DFT results

formula	symmetry	case	theory	remark	result
fluorinated α-Al₂O₃(0001), θ(F) = 15.3 nm⁻²	-	ligand transfer F* + SnCl4 → Cl* + SnFCl3, which hands Cl to a top Al atom (originally bonded to 3 O and 3 F), 1.37 nm² cell	r2SCAN+rVV10	this method missed its lab check on barriers; a lower path may exist; a surface atom is also pulled from its site	activation barrier (from the adsorbed state) 2.69 eV; transition-state energy (relative to the separated reactants) 2.33 eV; reverse barrier (from an intermediate) 0.24 eV
bare cubic TaN(100), distorted	-	surface Ta atom (bonded to 5 N, and to As of the adsorbate; 0.6 Å below the adsorbate-free surface's top heavy atom) beside intact adsorbed AsH3, coverage 0.65 per nm²	RPBE ΔSCF on r2SCAN+rVV10 geometries	its lab check passed, but had no case like this; the thin slab distorts; the surface is metastable, as it has a lower form; the slab is probably too thin, so it may be 0.4 eV off; its calibration, in a metal, may not carry over; at best metastable, as a reacted form is lower	core-level Ta 4f7/2 binding energy (from the Fermi level, calibrated to one measured line) 23.67 eV
ALD surface step Ir(CH₂CHCH₂)₃* + O* → Ir(CH₂CHCH₂)₂(CH₂CHCH)* + OH* on Ir(111) with 5.0 nm⁻² of preadsorbed O	-	1.61 nm² cell	harmonic transition-state theory on RPBE//rev-vdW-DF2	the barrier may be too high, as the path starts above the reactants' lowest state; may be too fast, as any rise to the separated fragments isn't counted	log10 of the forward rate constant in s⁻¹ (200 °C, per site at unit coverages) -0.1; log10 of the forward rate constant in s⁻¹ (300 °C, per site at unit coverages) 2.2; log10 of the forward rate constant in s⁻¹ (400 °C, per site at unit coverages) 3.8
gas-phase reaction MoH2Cp2 + cyclo[CH2SiH2CH2SiH2] → MoH(CH2SiH2CH2SiH3)Cp2	-	second reactant: a molecular model of a carbosilane ring of two Si; surface modeled: a low-k organosilicate	PBE0-D3(BJ)//ωB97X-D3(BJ)	not checked against measurements	activation enthalpy at 298 K (from separated reactants, singlet path) 236.8 kJ/mol
CH₃C(O)₂CHC(CH₃)O adsorbed on the Pt (111) facet	-	-	rev-vdW-DF2	-	net Bader charge on the adsorbate -0.75 e; work function change on adsorption (one adsorbate per 1.29 nm²) -0.85 eV; highest harmonic wavenumber of the adsorbate 3064 cm-1
cubic diamond (C)	-	substitutional oxygen impurity next to a substitutional beryllium impurity (OC–BeC), charge -1, spin 1/2, about Cs symmetry, nucleus: C with 4 C at 1.54 to 1.55 Å, 2.52 Å from the atom with the most spin, mean of 2 alike	DD-PBE0 on HSE06 geometries	-	isotropic ¹³C hyperfine coupling a 11.6 MHz; axial ¹³C hyperfine coupling b (A∥ = a + 2b) 1.38 MHz; net spin on the atom (in its Voronoi cell) 0.010 electrons
amorphous SiO₂ surface with 4.1 OH groups per nm²	-	band of the Si-O stretch of OH bonded to Si (mixed with the motion of the slab's own bonds; 4 modes per cell) at the reacting site after the step O-H* + SiMe3(NEt2) → O-SiMe2(NEt2)* + CH4, 1.5 nm² cell	PBEsol	one small patch, and a learned potential made the glass; the product may have lower forms	mean length of the stretching bonds 1.623 Å
hydroxylated monoclinic HfO2(-111), with 2.3 terminal OH and 2.3 bridging OH per nm²	-	band of the O-H stretch of OH bonded to two Hf (2 modes per cell) at the reacting site before the step O-H* + HfCp2Cl2 → O-Hf(C5H5)2Cl* + HCl, 1.3 nm² cell	PBEsol	such values missed their lab check in r2SCAN+rVV10; other bonds also changed, which the equation doesn't show	harmonic wavenumber (intensity-weighted mean) 3636 cm-1
Ga dangling bond back-bonded to three N atoms near the interface of Si₃N₄ on the polar faces of GaN	-	0.6 Å into the GaN from interface 1, the Ga face, (0001), of GaN against Si3N4, total charge 0, reaction: Ga• + HF → Ga-F + H	r2SCAN+rVV10	one path at one site in one model; the released atom ends up bonded, not free; an end point may not be fully relaxed; more than one step, with one saddle converged; not checked against measurements	forward barrier 0.05 eV
Re	P6₃/mmc	unsupported Ø 0.97 nm nanowire with [21̄1̄0] axial orientation, made, 14 atoms per repeat	r2SCAN	not checked against measurements	excess energy over the bulk crystal (0 K) 1.302 eV/atom; excess energy per nominal surface area (0 K) 3.46 J/m²
reaction Cu(CH3C(O)CHC(CH2)O)(P(CH3)3)* → Cu(P(CH3)3)* + CH3C(O)CHC(CH2)O* on Al/Cu-terminated θ-CuAl2(101)	-	-	optB88-vdW//rev-vdW-DF2	this method puts whole depositions too far uphill	reaction energy (each species adsorbed separately) -0.74 eV
HCl on NiSi₂(111) with Si termination and an Cl precoverage of 5.2 per nm²	-	1.15 nm² cell	optB88-vdW//rev-vdW-DF2	the same calculation in rev-vdW-DF2 missed its lab check on clean surfaces	adsorption energy (negative if bound) -0.38 eV; change in adsorption energy from the clean surface (positive if weaker) -0.16 eV
amorphous In-Ga-Zn-O (In:Ga:Zn = 3:2:1)	-	In atom (bonded to 6 O at 2.12 to 2.19 Å), defect-free, quenched sample 3	r2SCAN with semicore states	such values missed their lab check, which had only other elements; a learned potential made the glass; the sign means little, as η is near 1	quadrupole coupling C_Q of ¹¹⁵In 91 MHz
O vacancy with added S near the interface of HfO2/SiO2 on Si0.75Ge0.25(001) strained to Si	-	0.1 Å into the amorphous SiO2 from interface 1, the upper (001) face of Si0.75Ge0.25 against SiO2	HISS	one site in one model; shallow levels aren't counted	stable charge across the gap of Si0.75Ge0.25 0.00 e
amorphous In-Ga-Zn-O (In:Ga:Zn = 1:2:1)	-	Zn atom (bonded to 4 O; to 5 O without the defect; 3.72 Å from the defect) at interstitial H (charge -1; as H on metal; nearest metals Zn at 1.7 Å, Ga at 1.9 Å, Zn at 2.4 Å, Ga at 2.5 Å and In at 3.4 Å)	r2SCAN	not checked against measurements; a learned potential made the glass; usually not the lowest form at this charge; without the cell's charged background, about 0.2 eV higher per unit of positive charge; with the core hole its sign may differ	initial-state Zn 1s binding-energy shift (relative to its element's mean in the defect-free film) -0.20 eV; initial-state Zn 1s binding-energy shift (relative to the same atom without the defect) -0.08 eV
dissociation of adsorbed CoCl₂ into CoCl* and Cl* on the Co/Si-terminated (100) surface of CoSi at a Cl precoverage of 8.5 nm⁻²	-	1.17 nm² cell	harmonic transition-state theory on optB88-vdW//rev-vdW-DF2	the same calculation in rev-vdW-DF2 missed its lab check on clean surfaces' barriers; the surface itself rearranges; the layer rearranges into a higher form than its reference, and a lower one may exist; an adsorbed state may be short-lived; the barrier may be too high, as the path starts above the reactants' lowest state; the products may have a lower form, or attract; only an estimate, as no saddle converged	log10 of the backward rate constant in s⁻¹ (300 °C, per site at unit coverages) 6.9
single Nb atom on freestanding 1H-WSe₂ monolayer with two adjacent Se vacancies in the top Se layer	-	-	RPBE on r2SCAN+rVV10 geometries	the same calculation in r2SCAN+rVV10 missed its lab check	binding energy (at its deepest site, against the free atom, positive if bound) 5.31 eV; energy relative to an adatom on the pristine sheet (at its deepest site) -4.09 eV
wurtzite AlN	P63mc	Cr on Al's site, charge +1, spin 1, about C3v symmetry, nucleus: Al with 4 N at 1.87 to 1.94 Å, 3.07 Å from the atom with the most spin, mean of 3 alike	PBEsol on HSE06 geometries	-	quadrupole coupling eQVzz/h of ²⁷Al 6.19 MHz; net spin on the atom (in its Voronoi cell) 0.006 electrons
a-Ga-Zn-O (cation ratio Ga:Zn = 1:2)	-	Ga atom (bonded to 4 O; 3.62 Å from the defect) at an O vacancy (charge +2; the missing O was bonded to 4 Zn; nearest metals Zn at 1.9 Å, Zn at 2.1 Å, Zn at 2.4 Å, Zn at 3.0 Å and Zn at 3.3 Å)	r2SCAN	not checked against measurements; a learned potential made the glass; without the cell's charged background, about 0.2 eV higher per unit of positive charge; with the core hole its sign may differ	initial-state Ga 1s binding-energy shift (relative to its element's mean in the defect-free film) 0.23 eV; initial-state Ga 1s binding-energy shift (relative to the same atom without the defect) 0.26 eV
a shorted capacitor of polar (Pca21) Hf0.5Zr0.5O2 (111) between Ir(111) electrodes	-	6 cation planes thick, ordered alloy, fcc Ir strained to fit the film, abrupt single-domain model, polarization counted from cubic fluorite, polarized from bottom to top, with one O vacancy just above cation plane 4 from the bottom (by its place in the cubic fluorite), on a site that is fourfold in the bulk, one per 45 Å², neutral cell, planes counted from the interface that the polarization points away from	r2SCAN+rVV10	not checked against measurements	mean cation Bader charge in cation plane 1 2.60 e; mean cation Bader charge in cation plane 2 2.67 e; mean cation Bader charge in cation plane 3 2.67 e; mean cation Bader charge in cation plane 4 2.50 e; mean cation Bader charge in cation plane 5 2.62 e; mean cation Bader charge in cation plane 6 2.53 e
NiSi	Pnma	C-N pair (both atoms off-center substitutionals on Ni sites), MnP type structure, 96-site supercell, 2.80 Å apart, on lattice sites 2.65 Å apart, sharing no host neighbours, C beside 4 Si, N beside 3 Si and 1 Ni	RPBE on rescaled r2SCAN geometries	not checked against measurements; may include binding to the vacancies beside the guests; the interaction reaches far, so further shells and periodic images may matter	binding energy (positive if they attract) 1.149 eV
gas-phase dissociative electron attachment e⁻ + AlCl2(hmds) → AlCl(hmds) + Cl⁻	-	hmds: bis(trimethylsilyl)amido	r2SCAN-D4//ωB97X-D3(BJ)	not checked against measurements	thermochemical threshold energy at 0 K 1.49 eV
the reaction Ru(dmbd)(CO)3* → Ru(CO)3* + dmbd* on Ru(10-15)	-	dmbd: 2,3-dimethylbutadiene	harmonic transition-state theory on optB88-vdW//rev-vdW-DF2	the same calculation in rev-vdW-DF2 missed its lab check on barriers; it probably has a faster way to split; DFT didn't follow the whole path	log10 of the forward rate constant in s⁻¹ (200 °C) 7.6; log10 of the forward rate constant in s⁻¹ (300 °C) 8.6; log10 of the forward rate constant in s⁻¹ (400 °C) 9.4; log10 of the backward rate constant in s⁻¹ (300 °C, per site at unit coverages) -1.3
rutile GeO2	P42/mnm	interstitial Al, charge +3, no free-carrier scattering, 1e20 defects/cm³, averaged over directions	HSE06 (partly with r2SCAN force constants) + T-matrix and Boltzmann transport	the same calculation in r2SCAN missed its lab check on dopants that give free carriers; the defect's scattering is probably a little low	lattice thermal conductivity at 200 K 45.9 W/(m K); lattice thermal conductivity at 400 K 24.6 W/(m K); lattice thermal conductivity at 600 K 17.3 W/(m K)